r2SCAN, from the optical spectrum run on In2Cd2Ag4Pd (Fmmm, no. 69) finished: plasma energy of the free electrons = 7.44 eV